When a neutral Ge-site vacancy (VGe) (site 2 of 3) in SnGe3Si8 (P3m1, No. 156) (periodic cell with 36 atoms) is calculated with DFT-PBE, the average outward breathing displacement of the defect's nearest neighbours is -0.349 Å and the maximum host-atom displacement is 0.699 Å.
When a (001)-oriented rutile-type ZrO2 surface (4.8 Å thin film) is calculated with DFT-r2SCAN, the ionization potential (IP) is 4.87 eV.
When a (100)-oriented Ag2SnTe3 surface (Imm2, No. 44) (9.1 Å thin film) is calculated with DFT (LDA) (remark: doubtful: it includes the strain energy of another functional's geometry), the γ_surf is 0.36 J/m2.
When a (010)-oriented orthorhombic NiGe surface (Pnma, No. 62) (5.1 Å thin film) is calculated with DFT (LDA), the WF is 4.80 eV.